When FeNiB (Ima2) is calculated with PBEsol, the calculated density is 8.043 g/cc, the average nearest-neighbor distance is 2.112 Å, the unit-cell parameter a is 4.186 Å, the cell parameter along the b axis is 4.987 Å, the lattice parameter c is 4.958 Å and the avg. NN distance at the Ni site (15 neighbors) is 2.454 Å.
When TaTiSi4 (F222) is calculated with PBE, the calculated density is 6.543 g/cc, the average nearest-neighbor distance is 2.547 Å, the unit-cell parameter a is 4.819 Å, the cell parameter along the b axis is 8.341 Å, the lattice parameter c is 8.616 Å and the avg. NN distance at the Ta site (10 neighbors) is 2.706 Å.
We ran PBEsol on Fe4Co3Pd (P4/mmm) and found that its calculated density is 9.021 g/cc, its average nearest-neighbor distance is 2.451 Å, its unit-cell parameter a is 2.748 Å, its lattice parameter c is 12.35 Å and its avg. NN distance at the Pd site (8 neighbors) is 2.652 Å.
We ran PBEsol on LaYScBiO6 (Pm) and found that its calculated density is 6.351 g/cc, its average nearest-neighbor distance is 2.134 Å, its unit-cell parameter a is 5.283 Å, its cell parameter along the b axis is 3.571 Å, its lattice parameter c is 8.032 Å and its angle between the a and c axes of the conventional cell is 94.56 °.